First-principles data

With GGA-PBEsol, we obtain for tetragonal scandium hafnium nitride ScHf4N5 (I4/m, #87) (-2% uniaxial strain along [110]) a density of states within about 0.2 eV of the Fermi level of 0.254 states/eV per atom, an energy relative to the unstrained cell of 6.778 meV/atom and a uniaxial stress, positive in tension of -9.816 GPa. Calculations on rhombohedral indium scandium oxide InScO3 (R3m, #160) with GGA-PBEsol (remark: doubtful) yield a density of states within about 0.2 eV of the Fermi level of 0.078 states/eV per atom.